{"compound": "AlN in the flat-layer P6_3/mmc-type hexagonal structure (planarity imposed), 33.3% of cation sites occupied by Sc", "system": "clamped to the wurtzite phase's (0001) plane at +3% biaxial strain, one quasi-random Al32Sc16N48 cell", "method": "HSE06 on r2SCAN+rVV10 geometries", "remark": "not checked against measurements", "energy difference from the wurtzite film, E − E_film(wurtzite) [meV per formula unit]": 65.5}
{"compound": "InGaZnO4", "space_group": "P2/m", "system": "Si on Ga's site, Ga and Zn ordered in rows, charge +1, Cs symmetry, local vibrational mode: the highest of 4, mainly a stretch of O-Si", "method": "RPBE at r2SCAN's lattice", "remark": "its lab check passed, but had no case like this", "vibrational frequency in the harmonic approximation [cm-1]": 882}
{"compound": "CN on CoAl(110) with mixed Al/Co termination", "system": "0.91 nm² cell", "method": "optB88-vdW//rev-vdW-DF2", "remark": "not checked against measurements; the surface itself rearranges; at best metastable in rev-vdW-DF2", "average formation energy per adsorbate at a coverage of 7.7 nm⁻², relative to gas-phase CH4, NH3 and H2 [eV]": 1.97, "average formation energy per adsorbate at a coverage of 9.9 nm⁻², relative to gas-phase CH4, NH3 and H2 [eV]": 2.37}
{"compound": "bare a-Al2O3", "system": "Al atom (in C2H6Al; bonded to 2 C, and to 2 O of the surface) of reacted AlMe2Cl (split into C2H6Al (on Al and O) and Cl (on Al)), coverage 0.90 per nm²", "method": "HSE06 ΔSCF on r2SCAN+rVV10 geometries", "remark": "its lab check passed, but had no case like this; one small patch, and a learned potential made the glass; its calibration, in a metal, may not carry over; other products may be lower", "Al 2p3/2 BE (vs. E_vac of the adsorbate-free surface, one-point calibration to experiment) [eV]": 79.98}
{"compound": "N_O defect in a-Ga-Zn-O (Ga/Zn = 1/2)", "system": "at an O site originally bonded to Ga at 1.86 Å, Ga at 1.87 Å, Zn at 2.00 Å", "method": "r2SCAN", "remark": "a learned potential made the glass; not checked against measurements, and a related check on crystals missed; a single hole may be bound too weakly; one site in one model", "correlation energy U [eV]": 0.23}
{"compound": "the gas-phase ligand exchange HfI4 + SiH2Cl2 → HfClI3 + SiH2ClI", "method": "CCSD(T)//ωB97X-D3(BJ)", "remark": "not checked against measurements; its basis overbinds saddles with such heavy atoms, so the barrier is probably too low", "enthalpy barrier at 298 K with respect to the free reactants on the singlet potential energy surface [kJ mol⁻¹]": 81.6}
{"compound": "cubic LiPdIn2", "space_group": "Fm-3m, No. 225", "system": "r2SCAN structure", "method": "LAK", "areal ballistic conductance for transport normal to the (001) plane [×10¹⁵ S/m²]": 0.580, "areal ballistic conductance for transport normal to the (110) plane [×10¹⁵ S/m²]": 0.591, "areal ballistic conductance for transport normal to the (111) plane [×10¹⁵ S/m²]": 0.621}
{"compound": "vacancy of Sn beside a vacancy of S in free-standing monolayer 1T-SnS2", "method": "HSE06", "remark": "such values missed their lab check", "transition level ε(2+/0) measured from the VBM [eV]": 1.10, "transition level ε(2+/0) measured down from the CBM [eV]": 1.42, "vacuum-aligned ε(+2/0) [eV]": -6.34}
{"compound": "cubic GaAs", "system": "interstitial Si atom (Si_i), with the pure elements as reservoirs", "method": "HSE06", "remark": "a lower state may be missing; the guest may have taken a host atom's site; not checked against measurements", "ΔE_f(q = 0) with the Fermi energy at the VBM [eV]": 4.59}
{"compound": "tetragonal GeSi3", "space_group": "P-4m2, No. 115", "system": "Bi incorporated on the Ge sublattice (Bi_Ge), an ordered alloy", "method": "r2SCAN with HSE06 band edges", "remark": "spin-orbit coupling matters here, and is left out; may be too deep; only probably shallow; this method missed its lab check", "transition level ε(+/0) measured from the VBM [eV]": 0.85, "transition level ε(+/0) measured down from the CBM [eV]": 0.08}
{"compound": "rutile TiO2", "space_group": "P42/mnm", "system": "vacancy of O, charge +1, spin 1/2, about Cs symmetry, nucleus: O with 3 Ti at 1.87 to 1.99 Å, 1.99 Å from the atom with the most spin", "method": "r2SCAN on HSE06 geometries", "remark": "the defect's images may have set the spin's place; its structure isn't quite that of the measured centre; in a test radical the isotropic part was over 25% off the all-electron value", "¹⁷O A_iso [MHz]": 4.57, "electron–nuclear dipolar coupling constant T for ¹⁷O (A∥ = A_iso + 2T) [MHz]": -2.46}
{"compound": "Cu2O(100) model of the Cu native oxide, with 5.6 bridging OH sites per nm²", "system": "reaction CoCp2 → Co(C5H5)* + C5H5* (CoCp2 = bis(cyclopentadienyl)cobalt), 1.43 nm² cell, gas at 10 Pa", "method": "transition-state theory on r2SCAN+rVV10", "remark": "this method missed its lab check on sticking probabilities; a higher saddle may lie on the way; a lower path may exist; a spin crossing wasn't calculated; its electronic state is in doubt; the product can fall back, so it assumes a further step that takes 1 s; with estimated vibrations", "lg(r_net / s⁻¹) per site, competing pathways excluded, T = 150 °C": -18.9, "lg(r_net / s⁻¹) per site, competing pathways excluded, T = 250 °C": -18.0, "lg(r_net / s⁻¹) per site, competing pathways excluded, T = 350 °C": -17.4, "lg(r_net / s⁻¹) per site, competing pathways excluded, T = 450 °C": -16.9}